Q: What does r2SCAN+SOC give for RbCdSbCl₆ (P312, no. 149)?
A: The E_f is -1.41 eV/atom.

Q: What does EAM (force field) give for Fe₂Pd₄CuPt (Cmmm, no. 65) (at 12 GPa)?
A: The lowest ω_opt(Γ) (< 0 if imaginary) is 58.08 cm-1.

Task: estimate the PET-OMat-S (machine-learned potential) result for LaNiZnGe (R3m).
Answer: C44 31.12 GPa, Voigt-Reuss-Hill Poisson ratio ν_VRH 0.326, longitudinal acoustic velocity (polycrystalline average) 4.158 km/s, aggregate shear-wave velocity VS 2.114 km/s and Debye temperature from elastic wave velocities 260.2 K

Task: estimate the PBEsol+SOC result for HfRu₂Ga (P4/mmm, no. 123).
Answer: D(E) averaged from about 0.2 eV below to about 0.2 eV above EF 0.590 states/eV per atom

Task: estimate the hybrid DFT (HSE06) result for BaNiZn (P6₃/mmc, no. 194) (remark: doubtful: it includes the strain energy of another functional's geometry).
Answer: E_f -0.07 eV/atom

Q: What does rev-vdW-DF2 give for 3R-tungsten disulfide (+4.5% shear strain between [1-100] and [11-20])?
A: The strain-induced change in total energy is 10.77 meV per atom and the σ_shear is 4.258 GPa.

Q: What does PET-OMat-S (machine-learned potential) give for Ba2Al7Ge (P-4m2)?
A: The lowest ω_opt(Γ) (< 0 if imaginary) is 52.49 cm-1.

Q: What does DFT (PBEsol) give for K₂CaZrS₄ (P2/m, no. 10)?
A: The bulk modulus is 46 GPa.